First-principles data

## TbMgSn (I4/mmm), (110) surface, ending in Mg over TbSn and, on the other side, ending in TbSn over Mg
DFT-r2SCAN results
average surface energy: 1.01 J m⁻²
isotropic part of the mean tensile surface stress: 0.6 N/m